Calculated properties

Calculations on the etch step (*Ge)(*GeH)(*Si)Si(OH) + HF(g) + H2O(g) → (*GeH)(*Si)SiF(OH) + *GeH + H2O(g) (HF breaking the Si-Ge back bond, with H2O as the proton's relay) on Si0.5Ge0.5(100) surface with OH on the Si atom and H on the Ge atom of every dimer, on alternating sides of the dimer row (initial coordination shell of Si: O at 1.66 Å, Si at 2.36 Å, two Ge at 2.39 and 2.47 Å, rupture of the 2.39 Å bond, supercell area 1.22 nm²) with transition-state theory on r2SCAN+rVV10 (remark: this method missed its lab check on barriers; one random arrangement of the alloy) yield a log10 of the rate constant of crossing the barrier in s⁻¹ (from the adsorbed state, 25 °C) of -16.9, a log10 of the rate constant of crossing the barrier in s⁻¹ (from the adsorbed state, 250 °C) of -4.4 and a log10 of the rate constant of crossing the barrier in s⁻¹ (from the adsorbed state, 600 °C) of 2.2.

With TASK, we obtain for a single oxygen vacancy near the interface between (100)-oriented orthorhombic HfO2 and the amorphous SiO2 beneath it (o-HfO2, d = 5.8 Å from interface 1, 3 Hf neighbours) (remark: one site in one model; the same calculation in HSE06 missed its lab check) a transition level above valence band of orthorhombic HfO2 (+2/+1) of 3.25 eV, a transition level above valence band of orthorhombic HfO2 (+1/0) of 3.75 eV, a transition level above valence band of orthorhombic HfO2 (0/-1) of 4.92 eV and a transition level above valence band of orthorhombic HfO2 (-1/-2) of 4.89 eV.

With DLPNO-CCSD(T)/CBS//B3LYP-D4 plus ωB97M-V/SMD solvation with no outer waters, we obtain for the solution equilibrium [TiO(OH)4]^2- + C2H5NO2 <=> [TiO(C2H3NO2)(OH)2]^2- + 2 H2O with water as the solvent (ligand, in any protonation state: acetohydroxamate) (remark: not checked against measurements, and ωB97M-V/SMD's mean absolute error on binding constants is 9.3 log units) a log10 of the equilibrium constant at 25 °C of 12.2.

With r2SCAN on HSE06 geometries, we obtain for the N_O–V_Mg complex in periclase (MgO) (charge 0, spin 1/2, about Cs symmetry, nucleus: Mg with 5 O at 2.03 to 2.16 Å and 1 N at 2.21 Å, 2.21 Å from the atom with the most spin, mean of 2 alike) (remark: this charge is never the stable one) a quadrupole coupling eQVzz/h of ²⁵Mg of 3.05 MHz and a net spin on the atom (in its Voronoi cell) of -0.003 electrons.

With r2SCAN on HSE06 geometries, we obtain for N on O's site next to Zn on Sn's site in rutile SnO2 (space group P42/mnm) (charge +2, spin 1/2, about C1 symmetry, nucleus: O with 1 N at 1.35 Å and 2 Sn at 2.14 to 2.30 Å, 1.35 Å from the atom with the most spin) a quadrupole coupling eQVzz/h of ¹⁷O of -11.1 MHz and a net spin on the atom (in its Voronoi cell) of 0.181 electrons.

With ωB97M-V//ωB97X-D3(BJ), we obtain for the gas-phase dissociation Zr(OMe)4(NCMe)⁺ → Zr(OMe)3(NCMe) + OCH3⁺ (rearranged) (NCMe: acetonitrile) (remark: not checked against measurements) a dissociation energy at 0 K of 3.49 eV.

With HISS, we obtain for a Ga vacancy near the interface of HfO2 on GaAs(110) (3.3 Å into the GaAs from interface 2, the lower (110) face of GaAs against HfO2, at a site bonded to 4 As, Fermi level at the VBM of GaAs, against α-Ga) (remark: one site in one model; a broken-symmetry spin state; a hybrid's energy for a metal is a doubtful reference; not checked against measurements) a formation energy (charge -1) of 4.37 eV.

With hybrid DFT (HSE06), we obtain for the Mg_Hf–Si_Hf complex in HfO2 (space group No. 29) (q = -1, S = 1/2, approximately C1 symmetry) (remark: this charge is never the stable one; the electron may be partly the host's own) a net spin on all the Hf atoms of -0.01 electrons, a net spin on all the Mg atoms of 0.00 electrons, a net spin on all the O atoms of 1.02 electrons and a net spin on all the Si atoms of -0.01 electrons.

With r2SCAN+rVV10, we obtain for an antipolar o-Hf0.5Zr0.5O2 (001) film (Pbca, freestanding, 6 cation layers thick) (indexed with a = 10.0 Å, b = 5.2 Å, c = 5.1 Å, alternating Hf/Zr planes, +3% in-plane biaxial strain, unpassivated) (remark: this method missed its lab check; it may have no barrier to the lower form; only metastable) a change from the bulk in the spacing between cation layers 1 and 2 (counted from the face with the higher vacuum level) of 1.6 %, a change from the bulk in the spacing between cation layers 2 and 3 (counted from the face with the higher vacuum level) of 2.4 %, a change from the bulk in the spacing between cation layers 3 and 4 (counted from the face with the higher vacuum level) of 2.5 %, a change from the bulk in the spacing between cation layers 4 and 5 (counted from the face with the higher vacuum level) of 2.2 % and a change from the bulk in the spacing between cation layers 5 and 6 (counted from the face with the higher vacuum level) of 1.2 %.

With DD-r2SCAN, we obtain for a vacancy of W in 2H-WS2 (space group P63/mmc) (net spin 0 μB at charge 0 and 1 μB at charge -1) (remark: such values missed their lab check) an emission width at 0 K (hole capture at charge -1) of 0.07 eV.

Calculations on the Co_Ge defect in argutite (GeO2) (charge 0, spin 1/2, about D2h symmetry, nucleus: Co with 6 O at 1.87 Å, part of the defect and with the most spin) with hybrid DFT (HSE06) (remark: not checked against measurements) yield a quadrupole coupling eQVzz/h of ⁵⁹Co of -147 MHz and a field-gradient asymmetry η of 0.30.

With r2SCAN+rVV10, we obtain for the reaction Si-O + HCl → Si-Cl + H-O of one molecule with one Si-O bond in amorphous Hf2Si2O5N2 (at one 1.62 Å bond picked as typical, with the attacked Si bonded to 4 O, and the leaving O to 1 Si and 2 Hf at angles of 125° and 126° to the bond) (remark: a learned potential made the glass) a theoretical gap of the cell at Γ (before the molecule comes) of 3.65 eV.

Calculations on one Co adatom on strained Ni(111) (εxx = εyy = +1.5%) with transition-state theory on r2SCAN+rVV10 with RPBE's prefactor (remark: not checked against measurements; only a scale, as the barrier is under 3 kT) yield a rate per path of hopping in the easiest direction (25 °C) of 1.3e+11 s⁻¹, a rate per path of hopping in the easiest direction (100 °C) of 2.4e+11 s⁻¹, a rate per path of hopping in the easiest direction (250 °C) of 4.6e+11 s⁻¹ and a rate per path of hopping in the easiest direction (400 °C) of 6.6e+11 s⁻¹.

Calculations on one impact of a neutral 25 eV Cl atom on a-SiO2 surface model carrying 1.4 free OH per square nanometre (normal incidence, impact parameters 0.34 Å to O (0.6 Å deep) and 1.46 Å to Si (1.2 Å deep), slab at 0 K, depth measured from the topmost host atom, positive inward) with r2SCAN molecular dynamics (remark: the slab is thin for this impact; one trajectory, not a mean; a learned potential made the glass) yield a depth of the projectile (at 37.7 fs) of 0.39 Å, a depth of the projectile (at 53.5 fs) of 0.80 Å, a depth of the projectile (at 95.8 fs) of 1.55 Å, a depth of the projectile (at 170 fs) of 1.37 Å, a depth of the projectile (at 207.2 fs) of 0.79 Å and a depth of the projectile (at 265.7 fs) of 0.01 Å.

Calculations on the gas-phase ion-pair formation e⁻ + HfMe(NMe2)2 → HfMe(NMe2)⁻ + NMe2⁺ (rearranged) + e⁻ with B2GP-PLYP-D3(BJ)//ωB97X-D3(BJ) (remark: not checked against measurements) yield a thermochemical threshold energy at 0 K of 9.53 eV.

Calculations on the reaction Al(NMe2)2* + F* + Ga(NMe2)3(g) → Al(NMe2)3* + GaF(NMe2)2(g) at a top Al atom (originally bonded to 3 F and 3 O) on fluorinated α-Al2O3(0001), with 10.2 F per nm² (in a rebuilt form of the surface, 1.37 nm² cell) with RPBE//r2SCAN+rVV10 (remark: not checked against measurements; a state may be metastable; the surface has many rebuilt forms, and lower ones may exist) yield a reaction energy of the ligand's uptake of 1.42 eV.

Calculations on an As atom (bonded to 1 F at 1.89 Å, 1 Ga at 2.41 Å and 1 In at 2.65 Å; bonded to the added F; 0.7 Å into the In0.5Ga0.5As from the interface) at an As dangling bond (backed by two Ga and one In) with added F (charge 0; 0.9 Å into the In0.5Ga0.5As from the interface) in a stack of Al2O3 on In0.5Ga0.5As(110) with r2SCAN ΔSCF on HSE06 geometries (remark: atoms' shifts narrowly missed their lab check; one small model of the interface; the alloy is an ordered stand-in) yield a core-level As 3d binding-energy shift (relative to the mean line inside the In0.5Ga0.5As without the defect) of 1.15 eV.

With r2SCAN+rVV10//rev-vdW-DF2, we obtain for the reaction Ni(CH2CHCH2)(Cp)* → Ni(CH2CHCH2)* + (Cp)* on Ni/Si-terminated NiSi(111) precovered with 7.8 Ni per nm² (supercell area of 1.16 nm²) (remark: the same calculation in rev-vdW-DF2 missed its lab check on clean surfaces' barriers; an adsorbed state may be short-lived; only an estimate, as no saddle converged) an activation barrier from the adsorbed reactant of 0.13 eV.

Calculations on interstitial O near the interface of HfO2 on Si(001) (8.0 Å into the Si from interface 2, the lower (001) face of Si against HfO2, bonded to 2 Si at charge 0) with hybrid DFT (HSE06) (remark: one site in one model) yield a net spin moment (charge state 0) of 0.00 μB, a length of the O atom's shortest bond, to Si (charge state 0) of 1.612 Å and an intrinsic atomic orbital (IAO) charge of the O atom (charge state 0) of -0.92 e.

Calculations on a C atom (in C12H33HfN4, which has no bond to the surface; bonded to 2 H, N and C; C-N 1.46 Å, C-C 1.51 Å) of reacted Hf(NEtMe)4 (turned into C12H33HfN4 (with H from the slab, with no bond to the surface)) on Ru(0001) slab with H adatoms in threefold fcc sites at full monolayer coverage (θ = 0.63 nm⁻²) with r2SCAN ΔSCF on r2SCAN+rVV10 geometries (remark: not checked against measurements; other products may be lower; the hole is probably overscreened in this small cell) yield a core-level C 1s binding-energy shift (relative to C bonded to 2 H, N and C in gaseous Hf(NEtMe)4, after adding the adsorbate-free surface's work function) of 0.19 eV and a final-state (screening) part of the C 1s shift (relative to C bonded to 2 H, N and C in gaseous Hf(NEtMe)4, after adding the adsorbate-free surface's work function) of -1.43 eV.

Calculations on W substituting for Hf near the interface of amorphous HfO2 on single-layer WSe2 (6-coordinated site (all O) in amorphous HfO2, 3.4 Å away from interface 1) with r2SCAN+rVV10 (remark: one site in one model; shallow levels aren't counted) yield a stable charge with the Fermi level at the VBM of monolayer WSe2 of 2 e and a stable charge with the Fermi level at the CBM of monolayer WSe2 of 0.00 e.

With HSE06 ΔSCF, we obtain for a Si atom (bonded to 1 O at 1.61 Å and 3 N at 1.69 to 1.82 Å; bonded to the added O; 2.3 Å into the amorphous Si3N4 from the interface) at interstitial O (charge -2; 2.6 Å into the amorphous Si3N4 from the interface) in a stack of SiO2 on Si3N4 (remark: atoms' shifts narrowly missed their lab check; one small model of the interface; the frozen core made Si's shifts 12% too large in test molecules) a core-level Si 2p binding-energy shift (relative to the same atom without the defect) of -1.50 eV.

Calculations on the Sc_La defect in hexagonal La2O3 (q = -1, S = 1/2, approximate Cs symmetry) with r2SCAN on HSE06 geometries (remark: the cell is far too small for this state) yield a net spin on all the La atoms of 0.54 electrons, a net spin on all the O atoms of 0.45 electrons and a net spin on all the Sc atoms of 0.01 electrons.

Calculations on the In_P defect in cubic InP (space group No. 216) (total magnetic moment 3 μB for q = +1 and 2 μB for q = 0) with HSE06 + one-dimensional multiphonon theory (remark: from an extrapolated curve; other routes probably dominate; depends on where the coupling is taken; such values missed their lab check badly, and real capture can be far faster) yield a direct multiphonon capture cross-section at 300 K (electron capture at charge +1) of 1.5e-18 cm², a direct multiphonon capture cross-section at 150 K (electron capture at charge +1) of 2e-19 cm², a direct multiphonon capture cross-section at 450 K (electron capture at charge +1) of 3.3e-18 cm², a direct multiphonon capture coefficient at 300 K (electron capture at charge +1) of 6.3e-11 cm³/s and an activation energy of the capture cross-section near 300 K (electron capture at charge +1) of 0.06 eV.